Within r2SCAN+rVV10 on rescaled r2SCAN geometries, Cl trapped at a vacancy of Os in OsAl (space group Pm-3m) (Cl next to 8 Al and 5 Os) (remark: not checked against measurements) is found to have a binding energy of interstitial chlorine to the vacancy excluding ZPE (positive for attraction) of 4.56 eV and a Cl–vacancy binding energy (relative to interstitial Cl, positive for attraction, with r2SCAN ZPE correction) of 4.60 eV.
Within HSE, a Ru dopant on a Zr site (RuZr) in monoclinic ZrO2 (M_tot = 2 μ_B at q = +2, M_tot = 3 μ_B at q = +1) (remark: the spin is unsure; the host itself traps this carrier about as well) is found to have a (2+/+) double donor level above the valence band of 0.51 eV and a (2+/+) double donor level below the conduction band of 4.78 eV.
Within DD-r2SCAN, a Si dopant on an Al site paired with interstitial O (Si_Al–O_i) in alpha-Al2O3 (most favourable atomic arrangement for each defect charge) (remark: not checked against measurements) is found to have an algebraically smallest eigenvalue of Pij, the elastic dipole tensor, in the -3 charge state with EF at the valence-band edge (positive if the crystal expands) of 5.5 eV, a median eigenvalue of Pij for q = -3 and EF = Ev (positive = lattice expansion) of 49.2 eV and a largest principal elastic dipole component, q = -3, Fermi level referenced to and set at the VBM (positive sign for lattice dilation) of 55.1 eV.
Within LAK + Boltzmann transport with a constant mean free path, C14 YOs2 (space group P63/mmc) (relaxed using the r2SCAN functional) (remark: the same calculation in r2SCAN missed its lab check; a component's sign depends on the scattering that is assumed) is found to have an ordinary RH at 295 K (H ∥ a, low-field limit, negative if electron-like) of 0.721 ×10⁻¹⁰ m³/C, a normal Hall coefficient at 295 K in a weak magnetic field parallel to c (negative for n-type conduction) of 2.48 ×10⁻¹⁰ m³/C and an ordinary RH at 295 K (low-field limit, directional average, negative if electron-like) of 1.31 ×10⁻¹⁰ m³/C.
Within PBE0-D3(BJ)//ωB97X-D3(BJ), the gas-phase dissociation IrMe(CO)3 → Ir(CO)3 + CH3 (remark: not checked against measurements) is found to have a bond strength (BDE, 0 K) of 2.73 eV.
Within ωB97M-V//ωB97X-D3(BJ), the gas-phase dissociation SiOBr⁺ → SiO⁺ + Br (remark: not checked against measurements) is found to have a dissociation energy D_0 of 3.49 eV.
Al on a lattice site (AlSi) in diamond cubic Si ([defect] = 1×10²⁰ cm⁻³, q = -1, ignoring scattering from mobile carriers) was studied in HSE06 (partly with r2SCAN force constants) + T-matrix and Boltzmann transport (remark: the same calculation in r2SCAN missed its lab check on dopants that give free carriers), where its lattice thermal conductivity (LTC) at T = 200 K equals 238 W/m-K, its lattice thermal conductivity (LTC) at T = 400 K equals 104 W/m-K and its lattice thermal conductivity (LTC) at T = 600 K equals 66.2 W/m-K.
Within r2SCAN+rVV10 with HSE06 band edges, a Si dopant on a Ge site (SiGe) in alpha-GeSe (space group Pnma) (under the most favourable growth conditions for the dopant, Δμ_Si = -0.61 eV and Δμ_Ge = 0 eV relative to the elemental phases) (remark: not checked against measurements) is found to have a formation energy at the VBM for charge state 0 of 1.08 eV and a defect formation energy at mid-gap of 1.08 eV.
A F interstitial defect (F_i) in cubic BAs (space group F-43m) (charge state -1) was studied in r²SCAN, where its direction-independent on-site spring constant k of fluorine equals 8.9 eV/Å².
Within r²SCAN, interstitial molecular N2 in amorphous In2O3 (charge 0, as an N2 molecule, with N bonded to In at 2.60 Å, and N bonded to no metal) (remark: a learned potential made the glass) is found to have a d_N–N of 1.098 Å, a highest harmonic frequency from a partial Hessian of the defect atoms only of 2332 cm⁻¹ and a mean QTAIM charge of those N atoms of -0.06 e.
Within r²SCAN, an O dopant on a C site paired with a Si-site vacancy (OC–VSi) in 4H-SiC (space group P63mc) (4H polytype, charge -2, on the Si site with 4 C at 1.88 to 1.89 Å and the C site with 4 Si at 1.88 to 1.90 Å, atom: C with 3 Si at 1.77 to 1.78 Å, 2.1 Å from the defect) is found to have a QTAIM atomic charge of C in the ground state of -2.64 e and a change in C Bader charge relative to the perfect crystal of 0.09 e.
an isolated pair of neutral N and V atoms (lowest electronic state found, spin-unrestricted) was studied in scalar-relativistic CCSD(T) (remark: unlike r2SCAN's), where its difference between the numbers of majority- and minority-spin electrons at 0.45 Å equals 0.00.
[Hf(C2O4)(OH)4]²⁻(aq) (distorted octahedral, singlet, ligand bound by 2 carboxyl O; ligand, in any protonation state: oxalate) was studied in ωB97M-V/SMD//B3LYP-D4 with no outer waters, where its IAO charge on Hf equals 1.67 e, its intrinsic atomic orbital charge on the oxalate ligand equals -1.51 e, its mean IAO partial charge on the OH ligands equals -0.54 e and its partial charge on the most positive H atom from intrinsic atomic orbital analysis equals 0.391 e.
Within harmonic transition-state theory on RPBE//rev-vdW-DF2, the reaction C6H6* → CHCHCHCHCHCH* on Rh(111) is found to have a log10 of the forward rate constant in s⁻¹ at 200 °C of -1.9, a log10 of the forward rate constant in s⁻¹ at 300 °C of 0.8, a log10 of the forward rate constant in s⁻¹ at 400 °C of 2.7, a log10 of the reverse rate constant in s⁻¹ at 300 °C of 7.6 and a log₁₀ of the surface reaction probability per collision from the gas phase at 300 °C of -11.4.
Within LAK on r2SCAN geometries, an In atom (bonded to 6 O; 3.73 Å from the defect) at an O vacancy holding two H (charge 0; as two H on metals; the missing O was bonded to 2 In and 2 Zn; nearest metals In at 2.2 Å, In at 2.2 Å, Zn at 2.6 Å, Zn at 3.1 Å and In at 3.7 Å) in amorphous multicomponent oxide with In, Ga and Zn cations in a mole ratio of 2:1:2 (remark: such values missed their lab check, which had only other elements; a learned potential made the glass) is found to have a nuclear quadrupole interaction constant C_Q(¹¹⁵In) of -345 MHz.
Within ωB97M-V/SMD//B3LYP-D4 with no outer waters, [Ca(H2O)9]2+ (solvent: water) (tricapped trigonal prismatic, singlet) is found to have a smallest WBI between Ca and a coordinated water molecule of 0.04 and a highest WBI among the Ca–H2O bonds of 0.06.